MnCoGa (space group P-3m1, no. 164), (11-20)-oriented surface / DFT-r2SCAN / surface energy per unit area: 1.76 J/m²
Pd2Se (space group Pnma, no. 62) / DFT-r2SCAN / compression modulus: 110 GPa